amorphous SiO2 with 4.1 OH groups/nm², C atom (bonded to 3 H and C; one of 8 alike) of intact adsorbed Hf(OiPr)4, coverage 0.34 × 10¹⁴ cm⁻² / r²SCAN ΔSCF on r²SCAN+rVV10 geometries (remark: not checked against measurements; one small patch, and a learned potential made the glass; the surface is metastable, as it has a lower form; at best metastable, as a reacted form is lower) / core-level C 1s binding-energy shift (relative to C bonded to 3 H and C in gaseous Hf(OiPr)4) -0.21 eV / initial-state part of the C 1s shift (relative to C bonded to 3 H and C in gaseous Hf(OiPr)4) 0.26 eV / final-state (screening) part of the C 1s shift (relative to C bonded to 3 H and C in gaseous Hf(OiPr)4) -0.47 eV